Computed values

compound & space group & theory & formation enthalpy [eV atom⁻¹] \\
\hline
Sc$_3$TaN$_4$ & Cmmm, #65 & r2SCAN+rVV10 & -2.08 \\
Zr$_3$CoSi$_3$ & C2/m, #12 & DFT (r2SCAN) & -0.92 \\
LaAuI & P$\bar{3}$m1, #164 & r2SCAN+rVV10 & -1.22 \\
HgGeSb$_2$ & I$\bar{4}$2d, #122 & r2SCAN+rVV10 & 0.10 \\
Na$_2$SiTeO$_6$ & R3, #146 & hybrid DFT (HSE06) & -1.84 \\
Sr$_{24}$NbW$_7$O$_{48}$ & P$\bar{1}$, #2 & r2SCANh & -2.97 \\
Mn2Pt5Ga & Pbam & DFT (r2SCAN) & -0.66 \\
AgSi$_{31}$B$_{16}$P$_{16}$ & C2, #5 & DFT (r2SCAN) & -0.15 \\